| formula | system | method | remark | result |
|---|---|---|---|---|
| clean Ir(111) | C atom (bonded to N and 3 C) of intact adsorbed Ta(NtBu)(NEt2)3, coverage 0.63 × 10¹⁴ cm⁻² | PBEsol ΔSCF on r2SCAN+rVV10 geometries | its lab check passed, but had no case like this | E$_{B}$(C 1s) (E$_{F}$ = 0, calibrated to one experimental line) 285.87 eV |
| α-cristobalite SiO$_{2}$(101) surface with 4.9 OCH$_{3}$ groups per nm² | surface C atom (bonded to 3 H, and to Br of the adsorbate; 0.4 Å above the adsorbate-free surface's top heavy atom) beside reacted HBr (split into CH3Br (with CH3 from the slab, with no bond to the surface) and H (on O)), coverage 0.61 × 10¹⁴ cm⁻² | HSE06 ΔSCF on r2SCAN+rVV10 geometries | its lab check passed, but had no case like this; other products may be lower | binding energy E$_{b}$ of the carbon 1s level with respect to the vacuum level of the surface without adsorbates (calibrated to one measured line) 290.90 eV |
| W(110) with half a monolayer of O adsorbed at three-fold hollows in a (2×1) pattern | C atom (in C2H6In; bonded to 3 H and In; one of 2 alike) of the adsorbed product of the step InMe3 → InMe2* + Me*, coverage 0.88 × 10¹⁴ cm⁻² | RPBE ΔSCF on r2SCAN+rVV10 geometries | its lab check passed, but had no case like this; the product may have lower forms | E$_{B}$(C 1s) (E$_{F}$ = 0, calibrated to one experimental line) 283.25 eV |
| monoclinic HfO$_{2}$($\bar{1}$11) fluorinated to 18.3 F atoms/nm² | C atom (bonded to 3 H and N; 5.7 Å above the adsorbate-free surface's top heavy atom; one of 5 alike) of intact adsorbed HfCp(NMe2)3, coverage 0.76 × 10¹⁴ cm⁻² | r2SCAN ΔSCF on r2SCAN+rVV10 geometries | its lab check passed, but had no case like this; the surface is metastable, as it has a lower form; a bond of the surface opens | binding energy E$_{b}$ of the carbon 1s level with respect to the vacuum level of the surface without adsorbates (calibrated to one measured line) 292.30 eV |
| clean monoclinic ZrO$_{2}$($\bar{1}$11) slab | C atom (bonded to H and 2 C, and to Zr of the surface; one of 3 alike) of intact adsorbed MgCp2, coverage 0.75 × 10¹⁴ cm⁻² | r2SCAN ΔSCF on r2SCAN+rVV10 geometries | its lab check passed, but had no case like this; partly dissociated, with a bond stretched by over 18% | binding energy E$_{b}$ of the carbon 1s level with respect to the vacuum level of the surface without adsorbates (calibrated to one measured line) 288.95 eV |
| clean (0001) surface of β-Si$_{3}$N$_{4}$ | C atom (bonded to H and 2 C, and to Si of the surface) of intact adsorbed RuCp2, coverage 0.67 × 10¹⁴ cm⁻² | HSE06 ΔSCF on r2SCAN+rVV10 geometries | its lab check passed, but had no case like this; the surface is metastable, as it has a lower form; partly dissociated, with a bond stretched by over 18% | binding energy E$_{b}$ of the carbon 1s level with respect to the vacuum level of the surface without adsorbates (calibrated to one measured line) 289.66 eV |
| clean Pt(111) | C atom (in C2H5; bonded to 3 H and C) of the adsorbed product of the step ZnEt2 → ZnEt* + Et*, coverage 0.94 × 10¹⁴ cm⁻² | r2SCAN ΔSCF on r2SCAN+rVV10 geometries | its lab check passed, but had no case like this; the program warned about the relaxation's electronic state; the product may have lower forms | E$_{B}$(C 1s) (E$_{F}$ = 0, calibrated to one experimental line) 283.50 eV |
| bare Pnma-NiSi(010) (shortest cell edge along b) | C atom (bonded to 3 C and N; C-C 1.52 to 1.53 Å, C-N 1.53 Å) of intact adsorbed SiH2(NHtBu)2, coverage 0.44 × 10¹⁴ cm⁻² | r2SCAN ΔSCF on r2SCAN+rVV10 geometries | its lab check passed, but had no case like this; the thin slab distorts; the surface is metastable, as it has a lower form | E$_{B}$(C 1s) (E$_{F}$ = 0, calibrated to one experimental line) 286.66 eV |
| hydroxylated wurtzite ZnO(0001) (5.6 bridging OH/nm²) | C atom (in C6H16NSi; bonded to H, N and 2 C; one of 2 alike) of reacted SiH3(NiPr2) (split into C6H16NSi (on O) and H (on Zn)), coverage 0.92 × 10¹⁴ cm⁻² | r2SCAN ΔSCF on r2SCAN+rVV10 geometries | its lab check passed, but had no case like this; the slab has an unscreened polarization field; the slab's own field lowers the top's lines by roughly 0.2 eV against the substrate's; other products may be lower | binding energy E$_{b}$ of the carbon 1s level with respect to the vacuum level of the surface without adsorbates (calibrated to one measured line) 289.43 eV |